Computed values

| compound | system | theory | remark | defect-induced band shift relative to the Fermi level in cation plane 7 [eV] | defect-induced band shift relative to the Fermi level in cation plane 8 [eV] |
|---|---|---|---|---|---|
| zero-bias junction of FE Hf₀.₅Zr₀.₅O₂(001) (Pca2_1) with Ti-terminated TiN(111) on both sides | 8 cation planes thick, ordered alloy, rock-salt TiN strained to fit the film, abrupt single-domain model, polarization counted from cubic fluorite, polarized from bottom to top, with one O vacancy between cation planes 2 and 3 from the bottom, on a site that is fourfold in the bulk, one per 79 Å², neutral cell, planes counted from the interface that the polarization points away from | r2SCAN+rVV10 | not checked against measurements; the film became distorted at an interface | -0.01 | 0.00 |